## La3AlTe6 (lanthanum aluminum telluride) (Cmc21)
r2SCAN+rVV10 results
energy separation between the two highest valence bands: 0.03 eV